Calculated properties

## NiO (space group P4₂/mmc), +2% strain applied along the [100] axis
PBEsol results
energy relative to the unstrained cell: 2.570 meV/atom
uniaxial stress, positive in tension: 4.462 GPa